Calculated properties

Sn3Se4 (space group Pbam) / DFT (r2SCAN) / heat of formation: -0.42 eV per atom
Ni6Zn5Al (space group P2/m) / DFT (r2SCAN) / heat of formation: -0.32 eV per atom
Al$_{2}$B$_{2}$Fe$_{3}$ (space group Cmmm, #65) / DFT (r2SCAN) / heat of formation: -0.27 eV per atom
CrB-type GaLa (space group Cmcm, #63) / DFT (r2SCAN) / heat of formation: -0.69 eV per atom
BaS$_{3}$Sn (space group Pnma, #62) / r²SCAN+rVV10 / heat of formation: -1.37 eV per atom
LiO$_{8}$Ti$_{4}$ (space group F$\bar{4}$3m, #216) / DFT (r2SCAN) / heat of formation: -3.14 eV per atom
ordered NiIn$_{0.2}$Al$_{0.8}$ (space group P4/mmm, #123) / DFT (r2SCAN) / heat of formation: -0.56 eV per atom
Mg3Au2In (space group P-3m1) / DFT (r2SCAN) / heat of formation: -0.45 eV per atom